Calculated properties

With DD-PBE0 on HSE06 geometries, we obtain for Ge on Al's site next to a vacancy of Al in α-Al2O3 in R-3c (charge -1, spin 1/2, about C1 symmetry, nucleus: Al with 6 O at 1.84 to 1.99 Å, 1.99 Å from the atom with the most spin) a quadrupole coupling eQVzz/h of ²⁷Al of 4.91 MHz and a net spin on the atom (in its Voronoi cell) of -0.006 electrons.